MACE-MPA-0 (machine-learned potential) gives Al4As3Bi [P-43m] (in the Ga4As3Bi lattice) a lowest Γ-point phonon frequency excluding acoustic modes (imaginary reported as negative) of 74.56 cm-1. GGA-PBEsol gives In2MnS2Se2 [P1] an electron effective mass m* of 0.11 m0. optB86b-vdW gives ordered Zr0.5Ti1.5N [Imma] (4 GPa) a density of states N(E) averaged over approximately EF ± 0.4 eV of 0.541 states/eV per atom. r²SCAN gives Au4In3Sn [Im-3m] a density of states N(E) averaged over approximately EF ± 0.2 eV of 0.362 states/eV per atom. GGA-PBEsol predicts that CaKO4RbSn [P2/m] (-1.5% (001) biaxial strain) has an average volume per atom of 14.8 Å³ per atom. HSE predicts that CaOS3Sr3 [P4/mmm] has a theoretical energy gap of 3.31 eV. WC gives WMoAl10 [P312] a density of states N(E) averaged over approximately EF ± 0.4 eV of 0.183 states/eV per atom. r²SCAN predicts that NiP2Y [I-4m2] has a lowest Γ-point phonon frequency excluding acoustic modes (imaginary reported as negative) of 172.3 cm-1.